Simulation summary

crystal & space group & system & theory & remark & result & measured \\
\hline
Hg5Se4Te & R3m & - & SevenNet-0 (machine-learned potential) & - & mean atomic volume 32 Å³/atom & - \\
hexagonal HgP2 & P63/mmc, hexagonal & +1% (0001) biaxial strain & r²SCAN+D3(BJ) & - & strain energy 1.855 meV per atom; mean in-plane normal stress in the tension-positive convention 1.341 GPa & - \\
trigonal CdCrO6I & P-31c, trigonal & ferromagnetic (0001) planes stacked antiferromagnetically & DFT-HSE06 & - & calculated E_gap 2.9 eV & - \\
SrPd4O8 & R-3m & - & revTPSS & doubtful: the average over energy may be far from the value at the Fermi level itself, and can even change the other way & mean density of states in a window of roughly ±0.4 eV centred on EF 0.788 states/eV per atom & - \\
Ca3ZrTiRuO9 & Amm2 & - & MACE-MPA-0 (machine-learned potential) & without LO-TO splitting & highest-frequency Γ mode without LO–TO splitting 794 1/cm & - \\
monoclinic MnTiSe4 & P2/m, monoclinic & - & PET-OMat-S (machine-learned potential) & doubtful: it includes the strain energy of another functional's geometry & formation energy -0.8 eV/atom & - \\
tetragonal Li2Tl2SeTe & P4mm, tetragonal & - & DFT-r2SCAN & - & electron effective mass m* 0.24 m0 & - \\
monoclinic Re2WS2Se4 & Cm, monoclinic & - & r²SCAN+D3(BJ) & doubtful: the gap is so narrow that the bands may be inverted & harmonic mean of the directional hole effective masses 1.477 m0 & - \\
trigonal K2CaSe2 & P-3m1, trigonal & (10-10)-plane biaxial strain: +1.6%, cell clamped out of plane & DFT-HSE06 & doubtful & harmonic mean of the directional hole effective masses 2.218 m0 & - \\
6R-tantalum diselenide & R3m, rhombohedral & -0.5% uniaxial strain parallel to [11-20] & r²SCAN+D3(BJ) & - & unit-cell parameter a 3.465 Å; cell length c 37.89 Å; density ρ 8.596 g/cm³; avg. NN distance rNN 2.587 Å; shortest Ta–X distance (X in the first shell) 2.584 Å; longest Ta–X distance (X = first-shell neighbor) 2.596 Å & unstrained TaSe2 (2H, P63/mmc): density 8.66 g/cm³; unstrained TaSe2 (6R, R3m): a = 3.456 Å \\
rhombohedral W4V3 & R-3, rhombohedral & - & DFT-r2SCAN & - & mean density of states in a window of roughly ±0.4 eV centred on EF 0.757 states/eV per atom & - \\
NbMo3S7Se & Cm & - & r²SCAN+SOC & doubtful: it includes the strain energy of another functional's geometry & formation energy -1.0 eV/atom & - \\
trigonal Cd3Mg3SSe5 & P3m1, trigonal & - & HSE12s & - & calculated smallest direct gap 2.153 eV & - \\
monoclinic Nb2Zr2Ge3 & C2/m, monoclinic & +0.75% (001) biaxial strain & BEEF-vdW & - & mean density of states in a window of roughly ±0.2 eV centred on EF 0.448 states/eV per atom & - \\
rhombohedral NiPtHf2Ge2 & R3m, rhombohedral & - & DFT-HSE06 & - & electron effective mass m* 0.68 m0 & - \\
Ni2In-type strontium fluoride & P63/mmc, hexagonal & at 6 GPa & DFT-HSE06 & - & onset of the high-absorption region (α ≥ 10/μm) 9.841 eV; optical reflectance for 589 nm light 4.299 %; refractive index at 589 nm 1.523; extinction coefficient at 589 nm 0.000; refractive index at 193 nm 1.600; extinction coefficient at 193 nm 0.000 & SrF2 (Fm-3m) at ambient pressure: refractive index 1.43 (single crystal, at 1064 nm) \\
AuYO2 & R-3m & - & DFT-r2SCAN & doubtful & harmonic mean of the directional hole effective masses 0.561 m0 & - \\
rhombohedral ordered Sn0.6Si0.4 & R-3m, rhombohedral & - & vdW-DF3-opt1 & - & mean density of states in a window of roughly ±0.2 eV centred on EF 0.060 states/eV per atom & - \\
AlB2-type niobium diboride & - & - & HSE12s & - & calculated E_gap 0.0 eV & band gap 0 eV (AlB2 type, a metal, no gap) \\
hexagonal Zn3Nb4 & P6/mmm, hexagonal & lattice fixed to that of Nb4Al3 & PET-OMAD-S (machine-learned potential) & - & single-crystal elastic constant C44 77.99 GPa; ν (Hill average) 0.261; vL (polycrystal) 5.283 km s⁻¹; transverse sound velocity vt of the polycrystalline aggregate 3.006 km s⁻¹; θD from the mean sound velocity 391.1 K & - \\
cubic Pd2ZrMg & Fm-3m, cubic & - & PET-MAD-S 1.6 (machine-learned potential) & - & vL (polycrystal) 4.297 km s⁻¹; transverse sound velocity vt of the polycrystalline aggregate 1.791 km s⁻¹; θD from the mean sound velocity 233.1 K & - \\
rhombohedral Ga6PAs5 & R3, rhombohedral & - & PBE0 & - & calculated smallest direct gap 2.141 eV; median energy of optical transitions 5.351 eV & - \\
cubic Pd7Sb & Fm-3m, cubic & - & PET-OMat-S (machine-learned potential) & - & vL (polycrystal) 4.201 km s⁻¹; transverse sound velocity vt of the polycrystalline aggregate 1.830 km s⁻¹; θD from the mean sound velocity 244.7 K & - \\
trigonal AlAgBaF6 & P312, trigonal & at 1.5 GPa & DFT-r2SCAN & - & onset of the high-absorption region (α ≥ 10/μm) 6.804 eV; optical reflectance for 589 nm light 3.869 %; refractive index at 589 nm 1.490; extinction coefficient at 589 nm 0.000; refractive index at 193 nm 1.693; extinction coefficient at 193 nm 0.051 & - \\